First-principles data

crystal  space group  case  theory  remark  result
oxygen interstitial (O_i) in amorphous In2O3  -  at a site where it rests at charge 0 as a peroxide ion, with O bonded to In at 2.13 Å, In at 2.21 Å, and O bonded to In at 2.18 Å, In at 2.28 Å  HSE06 (relaxed in HSE06)  a learned potential made the glass; not checked against measurements, and a related check on crystals missed; one site in one model  transition level below conduction band (0/-1) -0.09 eV; transition level below conduction band (-1/-2) 0.81 eV; transition level above valence band (0/-2) 1.70 eV; transition level above valence band (0/-1) 2.15 eV; transition level above valence band (-1/-2) 1.25 eV
wurtzite AlN with Sc on 33.3% of the cation sites  -  (0001) film at +1% biaxial strain, one quasi-random Al32Sc16N48 cell, single domain  PBEsol  not checked against measurements  piezoelectric constant e33 3.13 C/m²; piezoelectric constant e31 -0.78 C/m²; piezoelectric constant e15 -0.18 C/m²; piezoelectric constant e31,f of a clamped film -3.36 C/m²
Ru(0001), with a quarter layer of O in hcp hollows (2×2)  -  C atom (bonded to 3 H and C) of intact adsorbed Si(nPr)Cl3, coverage 0.99 per nm²  r2SCAN+rVV10  at best metastable, as a reacted form is lower  shortest bond length C-H 1.09 Å; longest bond length C-H 1.12 Å; bond length C-C 1.52 Å; height above the adsorbate-free surface's top heavy atom 1.9 Å
BCl3 + bare wurtzite ZnO(10-10) system  -  coverage 0.75 per nm², reacted: split into BCl2 (on O and Zn) and Cl (on Zn), 1 B-Cl bond opened  ωB97M-V//r2SCAN+rVV10  not checked against measurements; other products may be lower  reactive adsorption energy from the gas (negative if exothermic) -3.13 eV
the reaction Al(C2H5)Cl2* → Al(C2H5)Cl* + Cl* on Al/Sc-terminated Al3Sc(111)  -  -  r2SCAN+rVV10//rev-vdW-DF2  this method puts whole depositions too far uphill  reaction energy (each species adsorbed separately) -0.22 eV
F⁻ formation from gaseous BF2Cl by electron-induced ion-pair dissociation, leaving BFCl⁺  -  -  ωB97M-V//ωB97X-D3(BJ)  not checked against measurements  thermochemical threshold energy at 0 K 11.67 eV
amorphous SiO2 with 4.1 OH per nm²  -  tetrakis(dimethylamido)hafnium adsorbed on a full inhibitor layer of bis(dimethylamino)dimethylsilane (bound by SiMe2(NMe2)2 + H* → SiC4H12N* + C2H7N; 2.1 per nm²), 1.45 nm² cell  transition-state theory on optB88-vdW//r2SCAN+rVV10  not checked against measurements; one patch of a glass that a learned potential made; the slab has a lower form; with estimated vibrations  log10 of the rate constant of molecular desorption in s⁻¹ (150 °C) 8.6; log10 of the rate constant of molecular desorption in s⁻¹ (250 °C) 10.6; log10 of the rate constant of molecular desorption in s⁻¹ (350 °C) 12.0
unpassivated germanium (100) in the p(2×2) tilted-dimer structure  -  N atom (in C6H18HfN3; bonded to 2 C and Hf, and to Ge of the surface) of the adsorbed product of the step Hf(NMe2)4 → Hf(NMe2)3* + NMe2*, coverage 0.78 per nm²  HSE06 ΔSCF on r2SCAN+rVV10 geometries  its lab check passed, but had no case like this; the product may have lower forms  core-level N 1s binding energy (from the vacuum level of the adsorbate-free surface, calibrated to one measured line) 403.93 eV
CH4 adsorbed on θ-TaN(0001), with a full layer of NH in the places of the next N  -  coverage 1.12 per nm², intact  vdW-DF2  not checked against measurements; an idealized termination  adsorption energy (negative if bound) -0.15 eV
tetragonal thallium monotelluride (TlTe)  I4/mcm  r2SCAN structure  HSE06 + Boltzmann transport with a constant relaxation time  the same calculation in r2SCAN missed its lab check on Hall coefficients for a constant mean free path; without dispersion, so weakly bound layers or chains may lie too far apart; a component's sign depends on the scattering that is assumed; so anisotropic that a polycrystal's value can lie far from the mean  ordinary weak-field Hall coefficient at 295 K (negative if electron-like) (field along a) -7.74 ×10⁻¹⁰ m³/C; ordinary weak-field Hall coefficient at 295 K (negative if electron-like) (field along c) 29.3 ×10⁻¹⁰ m³/C; ordinary weak-field Hall coefficient at 295 K (negative if electron-like) (averaged over directions) 4.62 ×10⁻¹⁰ m³/C
a-TiO2 (4.1 OH/nm²)  -  reaction [C6H6N]* + TiCl4 → Cl* + [C6H6N]TiCl3 at a full inhibitor layer of aniline (bound by aniline + OH* → C6H6N* + H2O; 2.7 per nm²), 1.46 nm² cell  rev-vdW-DF2//r2SCAN+rVV10  not checked against measurements; in the adsorbed product the ligand only bridges to the surface; one patch of a glass that a learned potential made  reaction energy (from the separated reactants to the adsorbed products) -0.88 eV
cubic metallic rhodium (Rh)  Fm-3m  diffusion of interstitial N, at the highest saddle for diffusion in three dimensions, N next to 3 Rh  r2SCAN  -  Bader charge of N -0.80 e; Bader volume of N 7.2 Å³
gaseous S(OMe)2  -  name: dimethoxosulfur  ωB97M-V//ωB97X-D3(BJ)  -  S 3p share of the extra electron's orbital in the relaxed anion 60 %; O 2p share of the extra electron's orbital in the relaxed anion 32 %; root-mean-square radius of the extra electron's orbital in the relaxed anion 1.7 Å
hexagonal Ta5N6  P63/mcm  -  rev-vdW-DF2  not checked against measurements  harmonic enthalpy of formation at 298 K (from solid Ta and N2 gas at 1 bar) -1.273 eV/atom
Al in place of Ti in a stack of (010) monoclinic ZrO2 between (001) TiN electrodes  -  in the electrode's outer plane at interface 1, at a site bonded to 5 N + 1 O, 9.2×10¹³ per cm²  r2SCAN  one site in one model  length of the Al atom's shortest bond, to O 1.82 Å; Bader charge of the Al atom 2.55 e
(benzene)(1,3-cyclohexadiene)ruthenium adsorbed on bare Cu(111)  -  coverage 1.14 per nm², intact  r2SCAN+rVV10  this method missed its lab check  adsorption energy (negative if bound) -0.95 eV
vapor-phase abstraction reaction of MoCl5 with hydrogen atoms producing MoCl4 and HCl  -  -  ωB97X-D3(BJ)  -  activation entropy at 298 K and 1 bar (from separated reactants, triplet path) -88.8 J/(mol K); zero-point contribution to the activation enthalpy (from separated reactants, triplet path) 2.4 kJ/mol
CH2OH* → HCHO* + H* on Mo(321)  -  -  harmonic transition-state theory on RPBE//rev-vdW-DF2  -  log10 of the forward rate constant in s⁻¹ (200 °C) 7.8; log10 of the forward rate constant in s⁻¹ (300 °C) 8.6; log10 of the forward rate constant in s⁻¹ (400 °C) 9.3; log10 of the backward rate constant in s⁻¹ (300 °C, per site at unit coverages) -1.1
CoAl  Pm-3m  free-standing 0.73 nm thick (111) film, 9 atomic layers, both faces Al-terminated  PBEsol  -  relaxed interlayer spacing (layers 1 and 2 from the top) 0.860 Å; relaxed interlayer spacing (layers 2 and 3 from the top) 0.666 Å; relaxed interlayer spacing (layers 3 and 4 from the top) 0.925 Å
cubic cobalt disilicide (CoSi2)  Fm-3m  freestanding 3.1 nm (100) film, 23 atomic layers, both faces Si-terminated  RPBE on rescaled r2SCAN geometries  this method missed its lab check on elements' work functions  work function 4.69 eV
acid dissociation [Sb(C4H4O6)(OH)(H2O)2] ⇌ [Sb(C4H3O6)(OH)(H2O)]⁻ + H2O + H⁺ in aqueous solution  -  ligand, in any protonation state: L-tartrate  ωB97M-V/SMD//B3LYP-D4 with 12 explicit outer waters  this method missed its lab check; the method's mean absolute error on like measurements is 1.6 log units  pKa at 25 °C 3.2; standard Gibbs energy of reaction at 25 °C 18.1 kJ/mol
polar orthorhombic hafnium dioxide  Pca21  vacancy on the O sublattice (V_O), charge -1, spin 1/2, on the O site with 4 Hf at a mean 2.18 Å, about C1 symmetry, nucleus: Hf with 6 O at 2.05 to 2.23 Å, 3.22 Å from the atom with the most spin  DD-PBE0 on HSE06 geometries  hardly checked against measurements for such a metal; the electron may be partly the host's own; the orbital term is left out, and may be large; the isotropic part lacks core polarization  isotropic ¹⁷⁷Hf hyperfine coupling a 6.05 MHz; axial ¹⁷⁷Hf hyperfine coupling b (A∥ = a + 2b) 5.96 MHz
pair of neutral Si and Tl atoms in vacuum  -  lowest electronic state found, classical scattering by the repulsive part of the potential, by centre-of-mass energy  scalar-relativistic ωB97M-V  not checked against measurements  momentum-transfer cross section (at 100 eV) 4.17 Å²; momentum-transfer cross section (at 300 eV) 2.59 Å²; momentum-transfer cross section (at 1000 eV) 1.37 Å²; momentum-transfer cross section (at 3000 eV) 0.688 Å²
cubic rocksalt (B1) GaN with magnesium and hafnium substituting 16.7% and 16.7% of the cations, respectively  -  stress-free, one quasi-random Ga32Mg8Hf8N48 cell  LDA  not checked against measurements  lattice constant a 4.270 Å